DFT results

Task: estimate the transition-state theory on r2SCAN+rVV10 result for the reaction O-H* + Ru(acac)3 → O-Ru(acac)2* + Hacac (Ru(acac)3 = tris(acetylacetonato)ruthenium) at a full inhibitor layer of (dimethylamino)trimethylsilane (bound by SiMe3(NMe2) + H* → SiC3H9* + C2H7N; 2.8 per nm²) on amorphous SiO2 surface with an OH density of 4.1 nm⁻² (lateral cell area 1.45 nm², under 10 Pa of gas) (remark: not checked against measurements; crowded by its periodic images; from a constrained structure, not a true saddle; one patch of a glass that a learned potential made; the slab has a lower form; with estimated vibrations).
Answer: Arrhenius activation energy of the reaction from the adsorbed state at 250 °C 3.70 eV, log10 A (s⁻¹), reaction from the adsorbed state, 250 °C 10.5 and base-10 logarithm of the unimolecular rate constant from the adsorbed state in s⁻¹ at 250 °C -25.2

Q: What does transition-state theory on HSE06-D3(BJ)//r2SCAN+rVV10 give for the reaction C6H5S* + H2O → PhSH + OH* at a full inhibitor layer of benzenethiol (bound by PhSH + NH2* → C6H5S* + NH3; 3.4 per nm²) on non-crystalline Si3N4 with 4.3 surface NH2 and 4.3 surface NH per square nanometer (lateral cell area 1.16 nm², under 10 Pa of gas) (remark: r2SCAN+rVV10 missed its lab check on layers' densities and losses; its edge-sharing tetrahedra may be unusually reactive; one patch of a glass that a learned potential made; the slab has a lower form)?
A: The Arrhenius activation energy of the reaction from the adsorbed state at 250 °C is 1.28 eV, the base-10 logarithm of the unimolecular rate constant from the adsorbed state in s⁻¹ at 250 °C is 0.0, the base-10 logarithm of the reverse rate coefficient in s⁻¹ at 250 °C is -3.6, the k_B T² d ln k_des/dT for the gaseous product at 250 °C is 0.58 eV, the log10 k in s⁻¹ for the product desorption step at 250 °C is 11.4 and the log10 of the reaction probability per surface collision at 250 °C is -14.2.